First-principles data

α-quartz SiO2 [P3221], vacancy of Si, charge -3, spin 1/2, about C1 symmetry, nucleus: Si with 4 O at 1.57 to 1.66 Å, 3.75 Å from the atom with the most spin; r2SCAN on HSE06 geometries (remark: HSE06, which gave the structure, may spread the hole too far); net spin on the atom (in its Voronoi cell): 0.013 electrons